Formula  Symmetry  Theory  Result
Re2IrNi3Ga2  P-4m2  BEEF-vdW  cell volume per atom 13 Å³/atom
tetragonal Cl6 I1 P1  P-42_1m  rev-vdW-DF2  calculated band gap 1.9 eV